First-principles data

| Compound | Space group | System | Functional | Remark | Result |
|---|---|---|---|---|---|
| CuAcF₆ | C2/m | under an applied pressure of 5 GPa | HSE06 hybrid DFT | - | longest distance from Ac to its first shell of neighbours 2.673 Å; change in volume -4.301 % |
| ZnAg₂F₄ | I-4 | - | r2SCAN meta-GGA | without LO-TO splitting | highest zone-center phonon 488 cm⁻¹ |